Calculated properties

According to r2SCAN+rVV10, the reaction Ge-O + HCl → Ge-Cl + H-O of one molecule with one Ge-O bond in amorphous GeO2 (at one 1.74 Å bond picked as typical, with the attacked Ge bonded to 4 O, and the leaving O to 2 Ge at an angle of 126° to the bond, with the molecule beside it, before it reacts) (remark: a learned potential made the glass) has a separation between the Ge under attack and the departing O of 1.76 angstrom, a Ge–Cl distance (attacked atom to the molecule's Cl) of 3.72 angstrom, a d(Cl_molecule–H_transferred) of 1.30 angstrom and a distance between the leaving O and the transferred H of 1.98 angstrom.